formula	case	functional	remark	result
W(CO)5(NH3)(g) dissociating to W(CO)5(g) and NH3(g)	-	PBE0-D3(BJ)//ωB97X-D3(BJ)	not checked against measurements	bond dissociation energy D_0 1.43 eV
gas-phase reaction NbI3 → NbI2 + I	-	a collision-limit estimate on CCSD(T)//PBE0-D3(BJ)	not checked against measurements	upper limit of log10 k∞ (k∞ in s⁻¹) at 200 °C -15.2; upper limit of log10 k∞ (k∞ in s⁻¹) at 300 °C -9.7; upper limit of log10 k∞ (k∞ in s⁻¹) at 400 °C -5.9
bare Ru(0001)	reaction CoCp(CO)2 → Co(C5H5)(CO)* + CO* (CoCp(CO)2 = dicarbonyl(cyclopentadienyl)cobalt) at a full inhibitor layer of bis(dimethylamino)dimethylsilane (bound by SiMe2(NMe2)2 → SiC6H17N2* + ½ H2; 1.9 per nm²), 1.57 nm² cell	r2SCAN+rVV10	the inhibitors move aside, over an unknown barrier	reacting Co–C bond distance at the saddle point 2.31 Å; reacting Co–Ru bond distance at the saddle point 2.59 Å; reacting C–Ru bond distance at the saddle point 1.94 Å
Si(111), with one H on each top Si atom	surface Si atom (bonded to 3 Si, and to C of the adsorbate; 0.1 Å below the adsorbate-free surface's top heavy atom) beside reacted CF2 (turned into CHF2 (with H from the slab, on Si)), coverage 0.87 per nm²	PBEsol ΔSCF on r2SCAN+rVV10 geometries	other products may be lower	Si 2p3/2 binding energy (referenced to the vacuum level of the adsorbate-free surface, calibrated to one measured line) 104.34 eV; Si 2p3/2 binding energy shift relative to the substrate peak 0.21 eV
clean RuAl(110)	B atom (in BCl2; bonded to 2 Cl, and to 2 Ru of the surface) of reacted BCl3 (split into BCl2 (on Ru) and Cl (on Al and Ru)), surface coverage 1.00 nm⁻²	PBEsol ΔSCF on r2SCAN+rVV10 geometries	its lab check passed, but had no case like this; other products may be lower	boron 1s electron binding energy below the Fermi level after calibration against a single experimental peak 190.84 eV
intermediate of the gas-phase ligand exchange Ni(CH2CHCH2)Cp + AlI3 → NiCpI + Al(CH2CHCH2)I2	singlet, both breaking and forming bonds present	PW6B95-D3(BJ)//ωB97X-D3(BJ)	not checked against measurements	enthalpy change from the free reactants at 298 K -90.6 kJ/mol
gaseous MoCl5(OMe2)⁻	triplet, anion of: pentachloro(dimethyl ether)molybdenum	PBE0-D3(BJ)//ωB97X-D3(BJ)	the singlet is spin-contaminated, so the true gap is probably about twice this	singlet energy relative to the triplet (without ZPE) 0.36 eV
bare Mo(110)	C atom (bonded to H, 2 C and Zr; one of 5 alike) of intact adsorbed ZrCp(NMe2)3, coverage 0.89 per nm²	r2SCAN+rVV10	-	bond length d(C-H) 1.08 Å; min. C-C bond distance 1.41 Å; largest bonded C–C distance 1.42 Å; bond length d(C-Zr) 2.64 Å; z − z(top heavy atom of the adsorbate-free surface) 5.3 Å
CH2NH adsorbate on the Al/Co-terminated CoAl(110) facet	-	rev-vdW-DF2	-	d(C_ads–Co_surf), shortest 2.04 Å; d(C_ads–Al_surf), shortest 2.47 Å; d(H_ads–Co_surf), shortest 1.64 Å; d(N_ads–Al_surf), shortest 1.95 Å; d(N_ads–Co_surf), shortest 1.98 Å; longest intra-adsorbate C-H bond length 1.22 Å
initially bare Si0.5Ge0.5(100), with buckled dimers (p(2×2)), after adsorbing 6.5 HCl per nm²	removal of one surface atom as SiCl4(g), cell area 1.23 nm²	rev-vdW-DF2//r2SCAN+rVV10	not checked against measurements; a rebuilt layer, which a real surface needn't reach; an upper bound; one random arrangement of the alloy	removal energy of the most easily removed site found, with surface species providing any ligands 2.20 eV
gaseous AsH2(NEtMe)	name: (ethylmethylamino)arsine	ωB97M-V without VV10//ωB97X-D3(BJ)	not checked against measurements	isotropic static electronic polarizability 11.9 Å^3
the gas-phase reaction SiMe3(hfac) → SiMe3 + hfac	hfac: hexafluoroacetylacetonato	a collision-limit estimate on PBE0-D3(BJ)	not checked against measurements	upper limit of log10 k∞ (k∞ in s⁻¹) at 200 °C -27.0; upper limit of log10 k∞ (k∞ in s⁻¹) at 300 °C -18.7; upper limit of log10 k∞ (k∞ in s⁻¹) at 400 °C -12.9